Simulation summary

With PBE, we obtain for Pd4TeSe7 (P3m1) (remark: doubtful: it includes the strain energy of another functional's geometry) an energy of mixing from PdTe2 and PdSe2 in the P-3m1 structure of -1.762 meV/atom.